First-principles data

transition-state theory on PBEsol gives a single W adatom on one layer of pseudomorphic Ir on Cu(111) (remark: not checked against measurements; the adatom is metastable, as it's lower once it enters or rearranges the surface; the adatom is partly embedded, or the surface buckles under it; the added element's arrangement is assumed; the prefactor is assumed, and may be tenfold off) a rate constant kex(25 °C) per path for exchange with a surface atom of 11 s⁻¹, a rate constant kex(100 °C) per path for exchange with a surface atom of 3100 s⁻¹, a rate constant kex(250 °C) per path for exchange with a surface atom of 2.2e+06 s⁻¹ and a rate constant kex(400 °C) per path for exchange with a surface atom of 8.6e+07 s⁻¹.
transition-state theory on PBEsol with r2SCAN+rVV10's prefactor predicts that a lone W adatom on an Ir-doped W(110) surface (1/4 of top-layer sites substituted) (remark: not checked against measurements; the added element's arrangement is assumed; the prefactor is assumed, and may be tenfold off) has a rate constant kex(25 °C) per path for exchange with a surface atom of 9e-20 s⁻¹, a rate constant kex(100 °C) per path for exchange with a surface atom of 1.9e-13 s⁻¹, a rate constant kex(250 °C) per path for exchange with a surface atom of 3.1e-06 s⁻¹ and a rate constant kex(400 °C) per path for exchange with a surface atom of 0.031 s⁻¹.